We ran RPBE//rev-vdW-DF2 on the reaction HCOOH* → HCOO* + H* on Ru(0001) precovered with 2.0 CH2CHCHCH2 per nm² (1.02 nm² cell) (remark: any barrier to entering the layer is left out) and found that its E$_{TS}$ relative to the gas-phase reactant is 0.12 eV.
When the recoil ejection of HfCl3 from the surface of amorphous HfO2 with 6.7 OH per nm², then modified (added HCl: 5.0 per nm²) (kick along the outward normal to the group HfCl3 as a whole with ligands that it shared with its neighbours, which has 4 Hf-O and 1 Cl-Hf bonds to the surface and whose Hf lies 1.85 Å below the highest atom, 1.19 nm² cell at 0 K, one trajectory after a recoil of 8.154 eV) is calculated with r2SCAN molecular dynamics (remark: may be off, as the trajectory didn't conserve energy well; a learned potential made the glass), the ΔPE at 360.56 fs is 5.50 eV and the ΔPE at 455.29 fs is 5.57 eV.
We ran PBEsol on the band of the O-H stretch of hydrogen-bonded OH bonded to Si (one mode per cell) at the reacting site after the step B-O-H* + HfCl4 → B-O-HfCl3* + HCl (earlier: BCl3 binds at O-H and loses Cl as HCl, then H2O replaces the grafted group's Cl with OH, releasing HCl (twice)) on hydroxylated α-cristobalite SiO$_{2}$(101) (single silanols, 4.9 OH/nm²) (1.6 nm² surface cell) (remark: not checked against measurements; the product may have lower forms; rough, from few k-points) and found that its IR intensity per cell summed over both in-plane directions is 1900 km/mol.
When a substitutional vanadium impurity in hafnium metal (Hf) (P6$_{3}$/mmc, hexagonal) is calculated with RPBE on r2SCAN geometries (remark: not checked against measurements), the solution energy of V relative to bulk V is 0.90 eV.
We ran r2SCAN+rVV10 on a 4-atom Nb cluster on bare Si(100), with buckled dimers (p(2×2)) (lowest form found, unreacted with the surface) (remark: this method missed its lab check; an atom lies within the surface; the intact adatom is only metastable; the flat form isn't level) and found that its binding energy per atom relative to isolated adatoms (positive = bound) is 0.44 eV.
When the reaction La-O + CH3OH → La-OCH3 + H-O of one molecule with one La-O bond in amorphous-phase LaAlO$_{3}$ (for one 2.64 Å bond chosen as representative, with 7 O around the La under attack and 2 Al plus 1 La around the leaving O, at 92° and 113° to the bond) is calculated with rev-vdW-DF2 on r2SCAN+rVV10 geometries (remark: barely checked against measurements; a learned potential made the glass; other bonds change too; probably about 0.2 eV too low, to judge by coupled cluster on molecules; the search is unsure in glasses with a metal; the attacked bond doesn't fully break), the TS energy (relative to the isolated molecule and bare glass) is 2.33 eV and the reaction barrier measured from the molecule's most stable state beside the bond is 0.44 eV.
When cod release from surface-bound PtO(cod) on Pt(111), with both fragments remaining adsorbed (cod: 1,5-cyclooctadiene) is calculated with RPBE//rev-vdW-DF2 (remark: this method puts whole depositions too far uphill), the energy of reaction with all species adsorbed separately is 1.00 eV.
When Cu on the La site in hexagonal lanthanum sesquioxide (P$\bar{3}$m1, trigonal) (M$_{tot}$ = 2 μ_B at q = +2, M$_{tot}$ = 1 μ_B at q = +1) is calculated with HISS + one-dimensional multiphonon theory with HSE06 coupling (remark: it has rearranged away from the named sites; the same atoms are lower as another defect; the host also self-traps holes; such values missed their lab check badly, and real capture can be far faster), the direct multiphonon hole capture cross-section at 300 K, charge state +1 is 7.9e-17 cm².
When an F atom (bonded to B) of intact adsorbed BF3 on (0001) surface of β-Si$_{3}$N$_{4}$ with OH and NH coverages of 6.0 and 6.0 nm⁻² (adsorbed at a surface density of 0.67 × 10¹⁴ per cm²) is calculated with r2SCAN on r2SCAN+rVV10 geometries (remark: the surface is metastable, as it has a lower form; a bond of the surface opens), the atoms-in-molecules (AIM) charge on F in the ground state is -0.84 e, the Bader charge of F with the core hole (hole charge included) is 0.01 e and the increase in the adsorbate's Bader electron population with the core hole (an overestimate of the charge transfer) is 0.10.
We ran rev-vdW-DF2 on the band of the symmetric Co-C stretch of CH bonded to two C and Co (one mode per cell) at the reacting site after the step CoCp(CO)2 → Co(C5H5)(CO)* + CO* on bare Mo(110) (1.1 nm² cell) (remark: such values missed their lab check in r2SCAN+rVV10; the product may have lower forms) and found that its harmonic vibrational frequency is 394 1/cm.
When (V_O + H) near the interface of amorphous SiO$_{2}$ with overlying monoclinic HfO$_{2}$(001) (m-HfO$_{2}$ side of interface 1, defect-interface separation 5.9 Å) is calculated with HSE06 (remark: one site in one model; the passivant doesn't stay bonded at the defect; its depth differs with its charge; not checked against measurements), the binding energy (positive if bound) relative to interstitial H 4.7 Å into the monoclinic HfO2 (Fermi level at the VBM of monoclinic HfO2) is -0.18 eV.
When the etch step *In + *OH + HCl(g) + H2O(g) → *In-Cl + H2O(g) + H2O(g) (HCl turning OH into H2O, with H2O as the proton's relay, with its Cl going to In) on amorphous InGaZnO$_{4}$ (6.9 OH/nm²) (1.16 nm² supercell) is calculated with r2SCAN+rVV10 (remark: not checked against measurements; a higher saddle may lie on the way; no saddle was found; one patch of a glass that a learned potential made; the barrier from the intact adsorbed state is unknown; the surface is metastable, as it has a lower form), the overall energy barrier, desorption included (largest energy rise from any state to any later state) is 1.12 eV.